Calculated properties

SiC (F-43m), interstitial H at the C core of the 30° Shockley partial, Burgers vector 1/6⟨112⟩, line along ⟨110⟩, glide plane (111), core structure: glide set, with its core atoms paired along the line, one defect per 12.3 Å of line | HSE06 on r2SCAN geometries (remark: the same calculation in r2SCAN missed its lab check in Si; the core shifts or is rebuilt, so it depends on the defects' spacing) | defect–dislocation interaction energy, attraction counted as positive, Fermi energy 0.53 eV above the valence band edge: 1.38 eV | defect–dislocation interaction energy, attraction counted as positive, Fermi energy 2.23 eV above the valence band edge: 2.67 eV
GaAs (F-43m), Ga on As's site at the As core of the perfect 60° dislocation, Burgers vector 1/2⟨110⟩, line along ⟨110⟩, glide plane (111), core structure: glide set, with a 5/7 ring and a single period, one defect per 16.0 Å of line | dielectric-dependent r2SCAN hybrid on r2SCAN geometries (remark: the same calculation in r2SCAN missed its lab check in Si) | dislocation binding energy with the Fermi level at the middle of the band gap, positive if attractive, defect charge -1 in the bulk and 0 at the dislocation core: 2.06 eV
Si (elemental silicon) (Fd3̄m), interstitial Zr at the perfect screw dislocation, Burgers vector 1/2⟨110⟩, line along ⟨110⟩, core structure: glide set, reconstructed with a double period, one defect per 15.4 Å of line | dielectric-dependent r2SCAN hybrid on r2SCAN geometries (remark: the same calculation in r2SCAN missed its lab check) | dislocation binding energy with the Fermi level at the middle of the band gap, positive if attractive, defect charge +1 in the bulk and 0 at the dislocation core: 1.69 eV
InP (F-43m), interstitial H at the In core of the 30° Shockley partial, Burgers vector 1/6⟨112⟩, line along ⟨110⟩, glide plane (111), core structure: glide set, with its core atoms paired along the line, one defect per 16.7 Å of line | dielectric-dependent r2SCAN hybrid on r2SCAN geometries (remark: the same calculation in r2SCAN missed its lab check in Si; includes the potential of a charged line, which depends on the cell) | defect–dislocation interaction energy at defect charge q = +1, with attraction counted as positive: 1.29 eV